Calculated properties

| Crystal | Space group | Functional | Result |
|---|---|---|---|
| cubic MgZrIrCo | F-43m | optB86b-vdW+SOC | density of states within about 0.4 eV of the Fermi level 0.499 states/eV per atom |
| hexagonal RbKLiSb | P-6m2 | r²SCAN | density 2.892 g/cm³; mean distance to the nearest neighbour 3.351 Å; lattice constant a 5.338 Å; lattice constant c 11.78 Å; mean distance from the Li site to its 3 nearest neighbours 3.082 Å |